Computed values

| crystal | symmetry | theory | C33 [GPa] | C44 [GPa] | C66 [GPa] |
|---|---|---|---|---|---|
| PrRu4P12 | Im-3 | OFR2 | 312 | 107 | 107 |